First-principles data

tetragonal CaLa2GeO in P4/mmm; SevenNet-l3i5 (machine-learned potential); elastic stiffness c44 29.70 GPa; polycrystalline Poisson's ratio ν (Hill average) 0.323; vL (polycrystal) 4.051 km s⁻¹; vt (polycrystal) 2.072 km s⁻¹; elastic Debye temperature θD 239.5 K
Sn2TiSe6 in C2/m; rVV10; bulk modulus B0 37 GPa
orthorhombic C3S2 in Cmce, external pressure of 1 GPa; LDA; softest optical mode frequency at q = 0 (negative if unstable) 42.15 cm^-1
tetragonal MgSe in P42/mnm, shear strain of +1.12% between the [001] and [110] directions; r2SCAN (remark: without LO-TO splitting); highest-frequency Γ mode without LO–TO splitting 316 cm^-1